DFT results

With r2SCAN ΔSCF on r2SCAN+rVV10 geometries, we obtain for a surface Zn atom (bonded to 3 O, and to Cl of the adsorbate; 1.3 Å below the adsorbate-free surface's top heavy atom) beside reacted Si2Cl6 (split into Cl5Si2 (on O) and Cl (on Zn)) on hydroxylated w-ZnO(0001) with a bridging OH coverage of 5.6 nm⁻² (coverage 0.92 per nm²) (remark: its lab check passed, but had no case like this; the slab has an unscreened polarization field; other products may be lower) a final-state (screening) part of the Zn 2p3/2 shift (relative to the substrate's own line) of 0.09 eV.